First-principles data

[r2SCAN] B-site-doped BAs (F-43m) with 5.7×10²⁰ Zn atoms per cm³ (1.56% of that sublattice), periodic dopants in the neutral charge state, lattice vectors of the r2SCAN-relaxed undoped host (remark: the same calculation in HSE06 missed its lab check): change in m_opt with SOC relative to without SOC (undoped host, RBA, matched hole density) = 14 %
[HSE06//r2SCAN+rVV10] pristine monoclinic HfO₂(1̄11) slab after adding 5.3 HBr per nm² as adsorbate, simulation cell with a 1.31 nm² cross-section parallel to the surface (remark: a rebuilt layer, which a real surface needn't reach): surface-modification-induced change in vacuum level relative to the electrostatic potential at the slab center = 0.97 eV